Calculated properties

Within r²SCAN, cubic Ge [Fd3̄m, #227] (stretched along [100] with all other stress components relaxed to a constant 2 GPa hydrostatic tension, stress and strain in excess of their hydrostatic values) is found to have a [010] lateral strain at a longitudinal tensile strain of 1% of -0.2 %, a [010] lateral strain at a longitudinal tensile strain of 2.5% of -0.5 %, a [010] lateral strain at a longitudinal tensile strain of 5% of -1.0 %, a [010] lateral strain at a longitudinal tensile strain of 7.5% of -1.4 %, a [010] lateral strain at a longitudinal tensile strain of 10% of -1.6 % and a [010] lateral strain at a longitudinal tensile strain of 12.5% of -1.9 %.
cubic AlNi [Pm3̄m, #221] (compressive loading in the [111] direction, uniaxial stress state) was studied in r²SCAN, where its transverse strain ε_[11̄0] under an applied compressive strain of 0.8% equals 0.2 %, its transverse strain ε_[11̄0] under an applied compressive strain of 2% equals 0.4 %, its transverse strain ε_[11̄0] under an applied compressive strain of 4% equals 0.8 %, its transverse strain ε_[11̄0] under an applied compressive strain of 6% equals 1.2 %, its transverse strain ε_[11̄0] under an applied compressive strain of 8% equals 1.6 % and its transverse strain ε_[11̄0] under an applied compressive strain of 10% equals 2.0 %.
cubic CoSi₂ [Fm3̄m, #225] (C1 fluorite lattice, compression ∥ [111], all other σij = 0) was studied in r²SCAN, where its lateral strain ε_lat normal to the plane containing the load axis and [11̄0] at 0.8% longitudinal compressive strain equals 0.2 %, its lateral strain ε_lat normal to the plane containing the load axis and [11̄0] at 2% longitudinal compressive strain equals 0.6 %, its lateral strain ε_lat normal to the plane containing the load axis and [11̄0] at 4% longitudinal compressive strain equals 1.1 % and its lateral strain ε_lat normal to the plane containing the load axis and [11̄0] at 6% longitudinal compressive strain equals 1.7 %.
cubic AsGa [F4̄3m, #216] (relaxed [111] tensile loading at a fixed hydrostatic pressure of 8 GPa, with the pressurized crystal as the stress and strain reference) was studied in r²SCAN, where its [11̄0] lateral strain at a longitudinal tensile strain of 15% equals -2.5 %, its [11̄0] lateral strain at a longitudinal tensile strain of 17.5% equals -2.7 %, its [11̄0] lateral strain at a longitudinal tensile strain of 20% equals -2.8 %, its [11̄0] lateral strain at a longitudinal tensile strain of 21.4% equals -2.9 %, its [11̄0] lateral strain at a longitudinal tensile strain of 22.5% equals -3.0 % and its [11̄0] lateral strain at a longitudinal tensile strain of 23.8% equals -3.0 %.
Within r²SCAN, cubic Al [Fm3̄m, #225] (under uniaxial tension along [211], all other stress components relaxed) (remark: past the first instability in r2SCAN) is found to have a [011̄] lateral strain at a longitudinal tensile strain of 15% of -2.2 %, a [011̄] lateral strain at a longitudinal tensile strain of 17.5% of -2.3 %, a [011̄] lateral strain at a longitudinal tensile strain of 20% of -2.4 % and a [011̄] lateral strain at a longitudinal tensile strain of 22.5% of -2.4 %.
Within r²SCAN, cubic C [Fd3̄m, #227] (relaxed [100] tensile loading at a fixed hydrostatic pressure of 8 GPa, with the pressurized crystal as the stress and strain reference) is found to have a [010] lateral strain at a longitudinal tensile strain of 30% of 0.9 %, a [010] lateral strain at a longitudinal tensile strain of 32.5% of 1.3 %, a [010] lateral strain at a longitudinal tensile strain of 35% of 1.7 %, a [010] lateral strain at a longitudinal tensile strain of 37.5% of 2.2 %, a [010] lateral strain at a longitudinal tensile strain of 40% of 2.6 % and a [010] lateral strain at a longitudinal tensile strain of 42.5% of 2.9 %.
An ordered alloy with As substituting for 1 of 32 Si atoms in Si [Fd3̄m, #227] (I4̄3m Si₃₁As cell, zero net charge, [111] tensile loading, transverse and shear stresses relaxed) was studied in r²SCAN (remark: run without spin, though a magnetic state lies lower at the highest stress), where its strain perpendicular to both the pulling direction and [11̄0] at 1% axial extension equals -0.2 %, its strain perpendicular to both the pulling direction and [11̄0] at 2.5% axial extension equals -0.5 %, its strain perpendicular to both the pulling direction and [11̄0] at 5% axial extension equals -0.9 %, its strain perpendicular to both the pulling direction and [11̄0] at 7.5% axial extension equals -1.2 %, its strain perpendicular to both the pulling direction and [11̄0] at 10% axial extension equals -1.4 % and its strain perpendicular to both the pulling direction and [11̄0] at 12.5% axial extension equals -1.6 %.
Within r²SCAN, tetragonal MoSi₂ [I4/mmm, #139] (C11b phase, under uniaxial tensile stress along [110]) (remark: past the first instability in r2SCAN) is found to have a [001] lateral strain at a longitudinal tensile strain of 27.5% of -1.6 %.
Within r²SCAN, La2O3 [P-3m1] (A-type structure, in tension along [0001], other stresses relaxed) is found to have a strain perpendicular to both the pulling direction and [21̄1̄0] at 15% axial extension of -3.0 %, a strain perpendicular to both the pulling direction and [21̄1̄0] at 16.2% axial extension of -3.2 % and a strain perpendicular to both the pulling direction and [21̄1̄0] at 17.5% axial extension of -3.3 %.
Within r²SCAN, hexagonal MoP [P6̄m2, #187] (WC prototype, [21̄1̄0] tensile loading, all other stresses zero) is found to have a [0001] lateral strain at a longitudinal tensile strain of 1% of -0.2 %, a [0001] lateral strain at a longitudinal tensile strain of 2.5% of -0.6 %, a [0001] lateral strain at a longitudinal tensile strain of 5% of -1.1 %, a [0001] lateral strain at a longitudinal tensile strain of 7.5% of -1.7 %, a [0001] lateral strain at a longitudinal tensile strain of 10% of -2.2 % and a [0001] lateral strain at a longitudinal tensile strain of 12.5% of -2.8 %.
In [I4/mmm] (body-centred tetragonal structure, in tension along [001], other stresses relaxed) was studied in r²SCAN (remark: in r2SCAN the structure is unstable, or nearly so, even before it's strained), where its strain perpendicular to both the pulling direction and [100] at 30% axial extension equals -6.4 %, its strain perpendicular to both the pulling direction and [100] at 32.5% axial extension equals -6.5 %, its strain perpendicular to both the pulling direction and [100] at 35% axial extension equals -6.7 %, its strain perpendicular to both the pulling direction and [100] at 37.5% axial extension equals -6.8 %, its strain perpendicular to both the pulling direction and [100] at 40% axial extension equals -6.9 % and its strain perpendicular to both the pulling direction and [100] at 42.5% axial extension equals -7.0 %.
Within r²SCAN, an ordered alloy with Al substituting for 1 of 6 Ga atoms in GaN [P6₃mc, #186] (wurtzite-type, uncharged Ga₅AlN₆ cell in space group P31m, [0001] tensile loading with all other stresses relaxed to zero) is found to have a strain perpendicular to both the pulling direction and [21̄1̄0] at 13.6% axial extension of -1.3 %, a strain perpendicular to both the pulling direction and [21̄1̄0] at 15% axial extension of -1.2 % and a strain perpendicular to both the pulling direction and [21̄1̄0] at 17.5% axial extension of -0.8 %.
Ga2O3 [C2/m] (β-gallia-type structure, axes b < c < a, β = 104°, in tension along [001], other stresses relaxed) was studied in r²SCAN, where its strain perpendicular to both the pulling direction and [010] at 1% axial extension equals -0.7 %, its strain perpendicular to both the pulling direction and [010] at 2.5% axial extension equals -1.6 %, its strain perpendicular to both the pulling direction and [010] at 5% axial extension equals -3.5 %, its strain perpendicular to both the pulling direction and [010] at 6.2% axial extension equals -4.5 %, its strain perpendicular to both the pulling direction and [010] at 7.5% axial extension equals -5.8 % and its strain perpendicular to both the pulling direction and [010] at 7.8% axial extension equals -6.3 %.
Within r²SCAN, MgO [Fm-3m] (in tension along [111], other stresses relaxed) is found to have a strain perpendicular to both the pulling direction and [11̄0] at 15% axial extension of -0.8 %.
Cu [Fm-3m] (in compression along [111], other stresses relaxed) was studied in r²SCAN, where its transverse strain ε_[11̄0] under an applied compressive strain of 12% equals 5.5 %.
cubic Mo [Im3̄m, #229] (relaxed [100] tensile loading at a fixed hydrostatic pressure of 4 GPa, with the pressurized crystal as the stress and strain reference) was studied in r²SCAN, where its [010] lateral strain at a longitudinal tensile strain of 15% equals -4.2 %.